First-principles data

CuIn₂O₄ in Fd-3m, cubic, Inᵢ×, 28-atom host supercell
functional: r²SCAN
total spin magnetic moment of the cell: 1.002 μB
highest spin magnetic moment among all atomic sites: 0.422 μB

GeN₄Si₂ in Pm, monoclinic, B_Ge (site 1 of 2), 1/4 substitution
functional: GGA-PBEsol
remark: doubtful: the moment doesn't fit the electron count, so bands are partly filled on this k-mesh
total spin magnetic moment of the cell: 0.630 μB
highest spin magnetic moment among all atomic sites: 0.189 μB

cubic perovskite F₃KMn, Ni_Mn, 1/8 substitution
functional: GGA-PBEsol
total spin magnetic moment of the cell: 2.997 μB
highest spin magnetic moment among all atomic sites: 4.466 μB

F₆HfLi₂ in P-31m, trigonal, V_Li×, 27-atom host supercell
functional: MS2
total spin magnetic moment of the cell: 1 μB
highest spin magnetic moment among all atomic sites: 0.072 μB

CLi in Immm, orthorhombic, Li_C×, 32-atom host supercell
functional: revPBE+D3(BJ)
total spin magnetic moment of the cell: 1 μB
highest spin magnetic moment among all atomic sites: 0.243 μB

antifluorite Li₂Se in Fm-3m, cubic, As_Se, 1/16 substitution
functional: GGA-PBE
total spin magnetic moment of the cell: 1 μB
highest spin magnetic moment among all atomic sites: 0.290 μB

ordered MoSe₀.₅Te₁.₅ in P3m1, trigonal, Br_Se, 1/4 substitution
functional: DFT-LDA
remark: doubtful
total spin magnetic moment of the cell: 0.001 μB
highest spin magnetic moment among all atomic sites: 0.000 μB

BaHfO₆SrTi in F-43m, cubic, Sr_Hf×, 40-atom host supercell
functional: GGA-PBE
remark: doubtful: the moment doesn't fit the electron count, so bands are partly filled on this k-mesh
total spin magnetic moment of the cell: 1.241 μB
highest spin magnetic moment among all atomic sites: 0.124 μB